Computed values

Compound & System & Functional & Remark & Result \\
\hline
interstitial Pd in amorphous Ru$_{46}$W$_{28}$N$_{26}$ & initially placed in the largest voids and relaxed, averaged over sites & PBEsol on r²SCAN geometries & the same calculation in r2SCAN missed its lab check; a learned potential made the glass; the glass settled further at some sites; single hops understate the barrier to diffusion & E$_m$ of the easiest single hop 1.50 eV; solution energy at the saddle point of the lowest-barrier hop, relative to bulk Pd 1.89 eV \\
interstitial Hf in amorphous Ni$_{50}$Zr$_{50}$ & initially placed in the largest voids and relaxed, averaged over sites & RPBE on r²SCAN geometries & the same calculation in r2SCAN missed its lab check; a learned potential made the glass; other atoms move most in some hops; single hops understate the barrier to diffusion & E$_m$ of the easiest single hop 1.10 eV \\
interstitial Ag in amorphous Ru$_{50}$Ti$_{50}$ & initially placed in the largest voids and relaxed, averaged over sites & r²SCAN & this method missed its lab check; a learned potential made the glass; a lower path may be missing; the glass settled further at some sites; other atoms move most in some hops; single hops understate the barrier to diffusion & E$_m$ of the easiest single hop 1.22 eV \\
interstitial Nb in amorphous NbN & initially placed in the largest voids and relaxed, averaged over sites & RPBE on r²SCAN geometries & the same calculation in r2SCAN missed its lab check; a learned potential made the glass; the glass settled further at some sites; other atoms move most in some hops; single hops understate the barrier to diffusion & E$_m$ of the easiest single hop 1.93 eV \\
interstitial Sb in amorphous Ta$_{50}$N$_{32}$O$_{18}$ & initially placed in the largest voids and relaxed, averaged over sites & PBEsol on r²SCAN geometries & the same calculation in r2SCAN missed its lab check; a learned potential made the glass; the glass settled further at some sites; single hops understate the barrier to diffusion & E$_m$ of the easiest single hop 2.16 eV; solution energy at the saddle point of the lowest-barrier hop, relative to bulk Sb 3.02 eV \\
interstitial Pd in amorphous Ta$_{39}$Al$_{14}$N$_{47}$ & initially placed in the largest voids and relaxed, averaged over sites & r²SCAN & this method missed its lab check; a learned potential made the glass; other atoms move most in some hops; single hops understate the barrier to diffusion & E$_m$ of the easiest single hop 1.22 eV; solution energy at the saddle point of the lowest-barrier hop, relative to bulk Pd 2.15 eV \\
interstitial Re in amorphous Ti$_{47}$N$_{33}$O$_{20}$ & initially placed in the largest voids and relaxed, averaged over sites & r²SCAN & this method missed its lab check; a learned potential made the glass; a lower path may be missing; other atoms move most in some hops; single hops understate the barrier to diffusion & E$_m$ of the easiest single hop 2.02 eV; solution energy at the saddle point of the lowest-barrier hop, relative to bulk Re 4.06 eV \\
interstitial Pd in amorphous Ta$_{40}$W$_{35}$Si$_{25}$ & initially placed in the largest voids and relaxed, averaged over sites & r²SCAN & this method missed its lab check; a learned potential made the glass; other atoms move most in some hops; the glass settled further at some sites; single hops understate the barrier to diffusion & E$_m$ of the easiest single hop 1.37 eV; solution energy at the saddle point of the lowest-barrier hop, relative to bulk Pd 1.54 eV \\